Within PBEsol, AgCuHgSiS4 (I-4) is found to have a m_e* of 0.11 m_e.
Within SCAN, KHBr2 (I4/mcm) is found to have a m_e* of 0.36 m_e.
SrSiAs2 (I-42d) was studied in PBEsol, where its m_e* equals 0.37 m_e.
A two-dimensional crystal of PbAt2 (R-3m) (layer number N = 1) was studied in r²SCAN+rVV10, where its m_e* equals 0.20 m_e.